Calculated properties

scalar-relativistic r2SCAN run on isolated neutral Ca–Cs atom pair, lowest electronic state found finished: highest occupied orbital energy (1.2 Å apart) = -3.27 eV, highest occupied orbital energy (1.3 Å apart) = -2.96 eV, highest occupied orbital energy (1.4 Å apart) = -2.65 eV, highest occupied orbital energy (1.5 Å apart) = -2.36 eV, highest occupied orbital energy (1.6 Å apart) = -2.05 eV, highest occupied orbital energy (1.8 Å apart) = -2.15 eV
r2SCAN with a full core hole run on low-density amorphous structure of InGaZnO4 at 5.24 grams per cubic centimetre, O atom (neighbours Zn at 1.92 Å (which has 4 O), Zn at 2.01 Å (3 O), In at 2.07 Å (5 O), In at 2.42 Å (5 O)), defect-free, quenched sample 1, 1 eV broadening, energy scale calibrated to ZnO's measured peak (remark: such values missed their lab check; a learned potential made the glass) finished: onset of the O K-edge absorption (where the cross-section reaches 0.25 Mb) = 531.67 eV, centroid of the O K-edge absorption (over 528 to 548 eV) = 538.51 eV, peak energy of the O K-edge absorption (1st of 3 peaks) = 532.9 eV, peak energy of the O K-edge absorption (2nd of 3 peaks) = 536.1 eV, peak energy of the O K-edge absorption (3rd of 3 peaks) = 540.0 eV
PBEsol run on zirconium monosilicide (ZrSi) (space group #63), randomly located zirconium vacancy defects (V_Zr), 6.2 per 100 lattice sites, or 12% of the Zr sites finished: root-mean-square displacement of the atoms from their lattice sites = 0.06 Å, largest principal strain against the perfect crystal at equal volume (in any cell, uncertain by up to 2 points) = 1.2 %
scalar-relativistic Hartree-Fock run on isolated neutral H–K atom pair, lowest electronic state found, relative to the separate atoms (remark: not checked against measurements) finished: interaction energy (0.25 Å apart) = 337.1 eV, interaction energy (0.3 Å apart) = 240.8 eV, interaction energy (0.35 Å apart) = 176.1 eV, interaction energy (0.4 Å apart) = 130.4 eV, interaction energy (0.45 Å apart) = 97.62 eV, interaction energy (0.5 Å apart) = 73.89 eV
LC-ωPBE-D3(BJ)/SMD//B3LYP-D4 with no outer waters run on formation of [Cu(C3H4N2)(OH)] and 3 H2O from [Cu(H2O)4]⁺ and C3H3N2⁻ in aqueous solution, ligand, in any protonation state: imidazole (remark: the same calculation in ωB97M-V/SMD missed its lab check; the method's mean absolute error on like measurements is 8.8 log units) finished: log10 of the binding constant at 25 °C = 22.1
transition-state theory on optB88-vdW//r2SCAN+rVV10 run on hydroxylated ZrO2(-111) in the monoclinic phase, with 4.5 bridging OH/nm², HfCl4 adsorbed on a full inhibitor layer of trimethoxy(propyl)silane (bound by Si(nPr)(OMe)3 + H* → SiC5H13O2* + CH4O; 2.3 per nm²), 1.33 nm² cell (remark: not checked against measurements; with estimated vibrations) finished: log10 of the rate constant of molecular desorption in s⁻¹ (150 °C) = 12.4
PBE0-D3(BJ)//ωB97X-D3(BJ) run on gaseous AlF3(OMe2), name: (dimethyl ether)trifluoroaluminium (remark: not checked against measurements; the ion is at best metastable) finished: anion vertical detachment energy (the anion is in loosely held pieces) = 2.52 eV
r²SCAN run on Pbcn-phase Hf0.5Zr0.5O2 with Cd substituting 3.12% of the cations, compensated by O vacancies at 1.56% of O sites, stress-free, one quasi-random Zr16Hf15CdO63 cell (remark: not checked against measurements) finished: shortest edge of the pseudocubic cell = 4.962 Å, middle edge of the pseudocubic cell = 5.233 Å, longest edge of the pseudocubic cell = 5.732 Å